Computed values

Within r2SCAN, recoil-free γ-ray resonance absorption by iridium-193 in orthorhombic Rh2IrIn3 [Cmmm, no. 65] is found to have a quadrupole splitting (Ir) of -0.28 mm/s, a field gradient Vzz (Ir) of -1.75 ×10²¹ V/m² and a field gradient's asymmetry (Ir) of 0.47. Recoil-free γ-ray resonance absorption by iridium-193 in monoclinic Mg8Ir2Ag [C2/m, no. 12] was studied in r2SCAN, where its quadrupole splitting (Ir) equals -0.75 mm/s, its field gradient Vzz (Ir) equals -4.87 ×10²¹ V/m² and its field gradient's asymmetry (Ir) equals 0.11. Within r2SCAN, recoil-free γ-ray resonance absorption by iridium-193 in hexagonal IrAl3 [P6_3/mmc, no. 194] is found to have a quadrupole splitting (Ir) of 1.68 mm/s, a field gradient Vzz (Ir) of 10.9 ×10²¹ V/m² and a field gradient's asymmetry (Ir) of 0.00. Within r²SCAN+rVV10, the 197Au Mössbauer spectrum of AuInS2 [P21] is found to have a quadrupole splitting (Au) of -4.88 mm/s, a field gradient Vzz (Au) of -45.0 ×10²¹ V/m² and a field gradient's asymmetry (Au) of 0.37. Recoil-free γ-ray resonance absorption by gold-197 in tetragonal Sc2NiAu [P4/mmm, no. 123] was studied in r2SCAN, where its quadrupole splitting (Au) equals -0.84 mm/s, its field gradient Vzz (Au) equals -7.94 ×10²¹ V/m² and its field gradient's asymmetry (Au) equals 0.00. Within r2SCAN, the 193Ir Mössbauer spectrum of Zr3IrAu2Al3 [P-62m] is found to have a quadrupole splitting (Ir) of -2.05 mm/s, a field gradient Vzz (Ir) of -13.3 ×10²¹ V/m² and a field gradient's asymmetry (Ir) of 0.00. Within r2SCAN, recoil-free γ-ray resonance absorption by iridium-193 in orthorhombic Rh14IrZn [Amm2, no. 38] is found to have a quadrupole splitting (Ir) of -0.83 mm/s, a field gradient Vzz (Ir) of -5.33 ×10²¹ V/m² and a field gradient's asymmetry (Ir) of 0.23. Recoil-free γ-ray resonance absorption by gold-197 in monoclinic Rb6Au2O [P2_1/c, no. 14] was studied in r2SCAN, where its quadrupole splitting (Au) equals 0.51 mm/s, its field gradient Vzz (Au) equals 4.80 ×10²¹ V/m² and its field gradient's asymmetry (Au) equals 0.14. Recoil-free γ-ray resonance absorption by iridium-193 in orthorhombic Ti2IrPt5 [Pbam, no. 55] was studied in r2SCAN, where its quadrupole splitting (Ir) equals -0.84 mm/s, its field gradient Vzz (Ir) equals -5.45 ×10²¹ V/m² and its field gradient's asymmetry (Ir) equals 0.18. Recoil-free γ-ray resonance absorption by iridium-193 in hexagonal Zr2Ta3Ir [P6_3/mmc, no. 194] was studied in r2SCAN, where its quadrupole splitting (Ir) equals -1.13 mm/s, its field gradient Vzz (Ir) equals -7.36 ×10²¹ V/m² and its field gradient's asymmetry (Ir) equals 0.00. Recoil-free γ-ray resonance absorption by gold-197 in tetragonal La2Ni4AuSi3 [P-4m2, no. 115] was studied in r2SCAN, where its quadrupole splitting (Au) equals 1.89 mm/s, its field gradient Vzz (Au) equals 17.8 ×10²¹ V/m² and its field gradient's asymmetry (Au) equals 0.00. Within r2SCAN, the 197Au Mössbauer spectrum of YPd4AuAl2 [I4/mmm] is found to have a quadrupole splitting (Au) of -2.55 mm/s, a field gradient Vzz (Au) of -24.1 ×10²¹ V/m² and a field gradient's asymmetry (Au) of 0.00. Recoil-free γ-ray resonance absorption by iridium-193 in monoclinic RuIrSb6 [C2/m, no. 12] was studied in r²SCAN+rVV10, where its quadrupole splitting (Ir) equals 1.02 mm/s, its field gradient Vzz (Ir) equals 6.58 ×10²¹ V/m² and its field gradient's asymmetry (Ir) equals 0.19. Recoil-free γ-ray resonance absorption by gold-197 in trigonal Pd2AuTe3 [P-3m1, no. 164] was studied in r2SCAN, where its quadrupole splitting (Au) equals -0.52 mm/s, its field gradient Vzz (Au) equals -4.88 ×10²¹ V/m² and its field gradient's asymmetry (Au) equals 0.00. Recoil-free γ-ray resonance absorption by gold-197 in orthorhombic Sr2Ag3Au [Fmmm, no. 69] was studied in r2SCAN, where its quadrupole splitting (Au) equals 2.24 mm/s, its field gradient Vzz (Au) equals 21.1 ×10²¹ V/m² and its field gradient's asymmetry (Au) equals 0.00. Recoil-free γ-ray resonance absorption by iridium-193 in tetragonal MgIr4Ge6 [I-42m, no. 121] was studied in r2SCAN, where its quadrupole splitting (Ir) equals 0.90 mm/s, its field gradient Vzz (Ir) equals 5.77 ×10²¹ V/m² and its field gradient's asymmetry (Ir) equals 0.27.